DFT results

cubic NaLuRuH$_{6}$ (#216) | MS-PBEl | calculated widest gap near the Fermi level: 3.078 eV | calculated gap between filled and empty levels: 3.078 eV
tetragonal Mg$_{3}$HfPd$_{4}$ (#123), neutral Mg$_{Pd}$ defect (next to 8 Mg and 6 Pd), 32-atom cell | r2SCAN | mean outward shift of the defect site's first shell of neighbours: 0.055 Å | largest shift of a host atom: 0.134 Å
cubic CsB$_{3}$H$_{3}$ (#225), C$_{B}$ defect, 1 in 24 | HSE06 | calculated widest gap near the Fermi level: 4.927 eV | calculated gap between filled and empty levels: 0.000 eV
tetragonal PtPd$_{4}$Cu$_{4}$(001) surface (#139), 3.7 Å film | PBEsol | calculated band gap: 0.00 eV
Zr3TaN2 (Cmcm), neutral O interstitial, 24-atom cell, from the pure elements | r2SCAN | formation energy: -4.52 eV
monoclinic In$_{3}$Al$_{2}$P$_{5}$(010) surface (#8), 6.1 Å film | r2SCAN | ionization potential: 5.66 eV
WAl (P4/nmm), (101) surface, 11.3 Å film | rev-vdW-DF2 (remark: doubtful: it includes the strain energy of another functional's geometry) | surface energy: 2.97 J/m2
cubic Zr$_{4}$Cu$_{4}$AlGa$_{3}$ (#215) | PBEsol | volume: 17.4 Å³/atom